Simulation summary

Ga-for-Mo substitution in a freestanding 2H-phase MoS2 monolayer by HSE06 hybrid DFT (remark: not checked against measurements) → formation energy when neutral (from solid Ga and bcc Mo) 5.06 eV